We ran MACE-MPA-0 (machine-learned potential) on monoclinic mercury lead telluride (Hg3PbTe4) (Cm) and found that its frequency of the lowest Γ-point optical mode (negative values denote imaginary frequencies) is 18.67 cm-1.
When a sheet of HfSeO (+0.5% biaxial strain in its plane) is calculated with CHGNet 0.3.0+D3(BJ) (machine-learned potential), the frequency of the lowest Γ-point optical mode (negative values denote imaginary frequencies) is 143.4 cm-1.
When unstrained SiO2 (quartz, P3121) is measured, the refractive index is 1.5 (rounded) and the size of the birefringence is 0.009 (amethyst quartz). When unstrained SiO2 (α-quartz, P3121) is measured, the electronic permittivity is 2.4. When α-quartz SiO2 (P3121) (+2.4% biaxial strain in the (0001) plane, other dimensions held) is calculated with PBEsol, the frequency of the lowest Γ-point optical mode (negative values denote imaginary frequencies) is 101.5 cm-1, the one-third of the trace of the high-frequency dielectric tensor is 2.416, the zero-frequency electronic refractive index (directional average) is 1.554 and the birefringence (n_e − n_o) is 0.003.
When orthorhombic Ge3Si5 (Pmm2) (+3% biaxial strain parallel to (001)) is calculated with PET-OMat-S (machine-learned potential), the frequency of the lowest Γ-point optical mode (negative values denote imaginary frequencies) is 83.56 cm-1.